Simulation summary

gas-phase reaction AlH2(OEt) → AlH2 + OEt | a collision-limit estimate on PBE0-D3(BJ) (remark: not checked against measurements) | upper bound on log10(k∞/s⁻¹) at 200 °C: -31.4 | upper bound on log10(k∞/s⁻¹) at 300 °C: -22.6 | upper bound on log10(k∞/s⁻¹) at 400 °C: -16.5
gas-phase reaction RuCp2 → RuCp + Cp | a collision-limit estimate on CCSD(T)//PBE0-D3(BJ) (remark: not checked against measurements) | upper bound on log10(k∞/s⁻¹) at 200 °C: -45.3 | upper bound on log10(k∞/s⁻¹) at 300 °C: -33.5 | upper bound on log10(k∞/s⁻¹) at 400 °C: -25.3